crystal	system	theory	remark	Ti-F distance at the transition state (a bond that the reaction forms) [Å]	O-H distance at the transition state (a bond that the reaction forms, shorter of two) [Å]	O-H distance at the transition state (a bond that the reaction forms, longer of two) [Å]	F-H distance at the transition state (a bond that the reaction breaks) [Å]	O-H distance at the transition state (a bond that the reaction breaks) [Å]	lower bound on the transition state's imaginary frequency [cm-1]
fluorinated rutile TiO₂(110) surface with 5.2 terminal and 5.2 bridging F atoms per nm²	etch step *TiF + *O + HF(g) + H2O(g) → *TiF-F + *O-H + H2O(g) (HF splitting its H-F bond over TiF and O, with H2O as the proton's relay), 1.15 nm² surface cell	r²SCAN+rVV10	sensitive to the slab's thickness; the saddle covers only a later part of the step; the surface is metastable, as it has a lower form	1.82	0.97	1.20	1.86	1.26	374